Simulation summary

## AlGeTe (#166)
r2SCAN+rVV10 results
atomic volume: 28.1 Å³/atom

## IrSb₂O₅ (#9)
r2SCAN+rVV10 results
magnetization M: 0.00 μ_B/atom

## ScIn3S6 (P3m1)
r2SCAN+rVV10 results
ΔHf: -1.12 eV per atom

## Ti2VN3 (Immm)
r2SCAN meta-GGA results
magnetization M: 0.00 μ_B/atom

## Mn₃NiH (#115)
r2SCAN meta-GGA results
ΔHf: -0.07 eV per atom

## Sn₃Si₃Bi (#1)
r2SCAN meta-GGA results
density: 5.14 g/cm³
energy above the lowest-energy combination of other phases: 57 meV atom⁻¹
cohesion energy: 3.67 eV per atom
DOS at the Fermi level: 0.00 per eV per atom

## TaFe₃Ru₄ (#187)
r2SCAN meta-GGA results
magnetization M: 0.00 μ_B/atom

## CuIrO₂ (#187)
r2SCAN meta-GGA results
atomic volume: 10.6 Å³/atom

## Li₄Be₃O₅ (#5)
HSE06 hybrid DFT results
calculated energy gap: 7.69 eV

## GaZr₃N₅ (#194)
r2SCAN meta-GGA results
atomic volume: 13.0 Å³/atom

## CoGa₂ (#123)
r2SCAN meta-GGA results
density: 7.52 g/cm³
cohesion energy: 3.67 eV per atom
DOS at the Fermi level: 0.523 per eV per atom

## MnNiAl (#107)
r2SCAN meta-GGA results
μ₀M (noncollinearity allowed): 0.00 T
stabilization energy of the lowest collinear or noncollinear state relative to the ferromagnet: 25 meV per magnetic atom

## ZrFeSi (Pnma), double counting: fixed, bands: pbesol, kelvin: 600
PBEsol+DMFT at 600 K with a fixed double counting, paramagnetic results
DMFT spectral gap in the paramagnetic state: 0.0 eV
mass renormalisation factor within DMFT: 2.90
Sommerfeld constant per formula unit calculated within DMFT: 35.1 mJ/(mol K²)
largest long-lived local moment of the paramagnet along a single axis from dynamical mean-field theory: 1.40 μB
maximum root-mean-square z component of the instantaneous local moment in DMFT: 2.11 μB

## Pt₂In₂Te₅ (#10)
r2SCAN+rVV10 results
magnetization M: 0.00 μ_B/atom

## Cs₄Sb₂I₃Cl₉(201) surface (#99)
r2SCAN meta-GGA results
remark: may be polar
surface energy: 0.10 J/m²

## Mg₂RuO₄ (#74)
r2SCAN meta-GGA results
density: 4.63 g/cm³
cohesion energy: 5.19 eV per atom

## TaMoFe₄ (#186)
r2SCAN meta-GGA results
atomic volume: 13.3 Å³/atom

## MnAl₃N₄ (#6)
r2SCAN meta-GGA results
atomic volume: 10.7 Å³/atom

## CuIrO3 (Fd-3m)
r2SCAN meta-GGA results
magnetization M: 0.40 μ_B/atom

## HgZn₃S₄(010) surface (#31)
r2SCAN meta-GGA results
surface energy: 0.38 J/m²

## Zr₆MnRu₃Ga₂O₂ (#44)
r2SCAN meta-GGA results
shear modulus: 90 GPa
modulus of elasticity: 230 GPa

## Co₅AlSi₂ (#123)
GGA-PBEsol results
remark: the magnetic order is undecided
magnetization M: 0.39 μ_B/atom

## TiTaN₃(01-15) surface (#161)
r2SCAN meta-GGA results
surface energy: 1.70 J/m²

## (C2H5ON)(As4O6) (C2)
HSE06+D3 results
ΔHf: -0.83 eV per atom